compound	symmetry	case	method	remark	energy of formation for net charge +1 with the electron chemical potential at the VBM [eV]	energy of formation for net charge 0 with the electron chemical potential at the VBM [eV]	energy of formation for net charge -1 with the electron chemical potential at the VBM [eV]	energy of formation for net charge -2 with the electron chemical potential at the VBM [eV]	defect formation enthalpy with the Fermi energy at midgap [eV]
ZrSiO4	I41/amd	vanadium (V, which isn't a vacancy) on Si's site, in the growth that favours it most, with chemical potentials relative to the elements of -4.04 eV for V and -5.45 eV for Si	r2SCAN with HSE06 band edges	not checked against measurements	-2.84	0.71	5.06	11.35	0.38